DFT results

An O atom (neighbours Zn at 1.86 Å (which has 4 O), Zn at 1.88 Å (4 O), In at 2.03 Å (4 O)) in amorphous In-Ga-Zn oxide (In:Ga:Zn = 5:1:6) (defect-free, quenched sample 5, 1 eV broadening, energy scale calibrated to ZnO's measured peak) was studied in LAK with a full core hole on r2SCAN geometries (remark: such values missed their lab check; a learned potential made the glass), where its X-ray absorption onset E_onset at the O K edge (0.25 Mb criterion) equals 531.63 eV, its normalized first moment of the O K-edge XAS spectrum over 528–548 eV equals 538.53 eV, its location of the 1st of 3 maxima in the O K-edge absorption cross-section equals 533.8 eV, its energy of the 2nd of 3 maxima in the oxygen K-edge X-ray absorption spectrum equals 535.4 eV and its O K-edge XAS peak energy E_peak (3rd of 3) equals 537.0 eV.